Simulation summary

NbRuN2 (Pmc21)
functional: PBEsol
Debye temperature derived from elastic moduli: 520.2 K

Au3AgY2Mg2 (I4mm)
functional: r2SCAN
DOS within ~0.2 eV of EF: 0.477 states/eV per atom

YInSe2 (R-3m)
functional: WC
harmonic average of the effective mass of holes over crystal directions: 0.188 mₑ

Nb7Cr (Cmmm)
functional: optB88-vdW
DOS within ~0.2 eV of EF: 1.372 states/eV per atom

Co2FeAl (Fm-3m), -1.2% uniaxial strain along [001]
functional: HSE06
calculated band gap Eg: 0.00 eV

Sn2Ti3Zr3P (P-62m), at the lattice parameters of Zr3Ti3Ge2P
functional: r2SCAN+SOC
DOS within ~0.2 eV of EF: 0.309 states/eV per atom

SnInAg (Amm2)
functional: HISS
calculated band gap Eg: 0.00 eV

BiNiSc (F-43m), at the lattice parameters of YNiBi
functional: rSCAN
maximum spin magnetic moment on a single atom: 0.000 μB

ScRhAu2 (P4/mmm)
functional: PET-MAD-S 1.6 (machine-learned potential)
compression modulus: 138 GPa

CdBaSr2 (P4mm)
functional: r2SCAN+SOC
DOS within ~0.2 eV of EF: 1.014 states/eV per atom
average vF: 3.031 10⁵ m/s

InCu2 (C2/c)
functional: HSE06
calculated band gap Eg: 0.00 eV

MoTa (Fd-3m)
functional: r2SCAN
resistivity ρ at 300 K: 7.3 micro-ohm cm

ScAuGe (F-43m), -0.8% uniaxial strain along [111]
functional: r2SCAN
strain energy: 0.673 meV/atom
σ (uniaxial, tension positive): -1.251 GPa

Zn2CdSe2S (Cc)
functional: HSE06
density: 5.029 g/cm^3
average nearest-neighbour interatomic distance: 2.423 angstrom
a-axis length: 7.031 angstrom
lattice parameter b: 12.22 angstrom
c lattice constant: 7.049 angstrom
lattice parameter β (conventional cell): 109.2 °

Bi3AuCu2Mg6 (Immm)
functional: HSE06
remark: doubtful
DOS within ~0.4 eV of EF: 0.312 states/eV per atom

MnPtCl6 (R-3)
functional: HSE06
net magnetization: 0.00 Bohr magnetons per atom

Gd3ScN (Pm-3m)
functional: r2SCAN
formation enthalpy: -0.62 eV per atom

CdInAsS (R3m)
functional: B3PW91
calculated minimum direct band gap: 1.068 eV

BiTiSe2 (P-6m2)
functional: HSE06
formation enthalpy: -0.89 eV per atom

Cu2ZrSiGe (Cmcm)
functional: HSE06
volume per atom: 14.9 Å3/atom

Zn3MgS2Se2 (R3m)
functional: r2SCAN+rVV10
formation enthalpy: -1.05 eV per atom

ZnCuAgSiTe4 (I-4)
functional: r2SCAN
frequency of the lowest Γ-point optical mode (negative values denote imaginary frequencies): 43.54 1/cm

Sc2SbAsO6 (R3m), under biaxial strain of +0.8% in the (10-10) plane
functional: r2SCAN
strain energy: 0.759 meV/atom
half-trace of the in-plane stress tensor (compression negative): 1.031 GPa

Ba2SrSeO6 (Fm-3m)
functional: HSE06
calculated minimum direct band gap: 4.768 eV